Computed values

formula & symmetry & case & theory & isotropic ¹³C hyperfine coupling a [MHz] & axial ¹³C hyperfine coupling b (A∥ = a + 2b) [MHz] & net spin on the atom (in its Voronoi cell) [electrons] & net s spin on the atom (in its PAW sphere) [electrons] & net p spin on the atom (in its PAW sphere) [electrons] \\
\hline
cubic diamond (C) & - & Mg$_{\mathrm{C}}$-V$_{\mathrm{C}}$ pair, charge -2, spin 1, about D3d symmetry, nucleus: C with 4 C at 1.53 to 1.55 Å, 2.43 Å from the atom with the most spin, mean of 6 alike & HSE06 & 6.35 & 1.10 & 0.015 & 0.002 & 0.010 \\
4H-SiC & P63mc & F on C's site next to vanadium (V, which isn't a vacancy) on Si's site, 4H polytype, charge +3, spin 1/2, on the quasi-cubic site of C and the quasi-cubic site of Si, about C1 symmetry, nucleus: C with 3 Si at 1.86 to 1.92 Å and 1 V at 1.89 Å, 1.89 Å from the atom with the most spin & HSE06 & -17.5 & -1.65 & -0.040 & -0.003 & -0.029 \\